formula & space group & functional & E_form [eV atom⁻¹] \\
\hline
Sr5As2P6 & C2/m & r2SCAN+rVV10 & -1.1 \\